Compound, Space group, Case, Theory, "Closest erbium–fluorine distance, charge state +1 [Å]", Displacement of Er from the lattice site in charge state +1 [Å], "Closest erbium–fluorine distance, charge state 0 [Å]", Displacement of Er from the lattice site in charge state 0 [Å]
alpha-aluminum trifluoride, R-3c, point defect Er_Al, r2SCAN meta-GGA, 2.07, 0.06, 2.10, 0.00